V4GaC2Sb (P-6m2) | DFT-r2SCAN | lightness in the CIE L*a*b* color space: 79 | colour parameter a*: -5 | CIELAB b*: 8 | CIELAB chroma C*: 10
Ca3Zn2Bi4 (C2/m) | r2SCAN+rVV10 | lightness in the CIE L*a*b* color space: 75 | colour parameter a*: -1 | CIELAB b*: -3 | CIELAB chroma C*: 3
ErRh3Si2 (P6/mmm) | DFT-r2SCAN | lightness in the CIE L*a*b* color space: 84 | colour parameter a*: -8 | CIELAB b*: 19 | CIELAB chroma C*: 20
Zr5Ru4Zn (P4/mmm) | DFT-r2SCAN | lightness in the CIE L*a*b* color space: 78 | colour parameter a*: 0.00 | CIELAB b*: 4 | CIELAB chroma C*: 4
Al1 Ir1 Sr1 (Pbcm, no. 57) | DFT-r2SCAN | lightness in the CIE L*a*b* color space: 78 | colour parameter a*: -3 | CIELAB b*: 1 | CIELAB chroma C*: 3
As1 Se1 Si2 Th4 (I4/mmm, no. 139) | r2SCAN+rVV10 | lightness in the CIE L*a*b* color space: 68 | colour parameter a*: 3 | CIELAB b*: -2 | CIELAB chroma C*: 3
Hf1 Nb6 Sn6 (P6/mmm, no. 191) | DFT-r2SCAN | lightness in the CIE L*a*b* color space: 77 | colour parameter a*: 2 | CIELAB b*: 4 | CIELAB chroma C*: 4
RhPdGe (F-43m) | DFT-r2SCAN | lightness in the CIE L*a*b* color space: 77 | colour parameter a*: 2 | CIELAB b*: 9 | CIELAB chroma C*: 9
Mg6RhPd5 (Cmmm) | DFT-r2SCAN | lightness in the CIE L*a*b* color space: 83 | colour parameter a*: 0.00 | CIELAB b*: 6 | CIELAB chroma C*: 6
Cu1 Rh2 V1 (Fm-3m, no. 225) | DFT-r2SCAN | lightness in the CIE L*a*b* color space: 87 | colour parameter a*: -3 | CIELAB b*: 0.00 | CIELAB chroma C*: 3
Cu1 Rh1 Sn4 (I4₁/amd, no. 141) | DFT-r2SCAN | lightness in the CIE L*a*b* color space: 85 | colour parameter a*: -1 | CIELAB b*: 5 | CIELAB chroma C*: 5
La1 Ni1 Rh1 Sb1 Sn1 (P4/nmm, no. 129) | DFT-r2SCAN | lightness in the CIE L*a*b* color space: 76 | colour parameter a*: 1 | CIELAB b*: 6 | CIELAB chroma C*: 6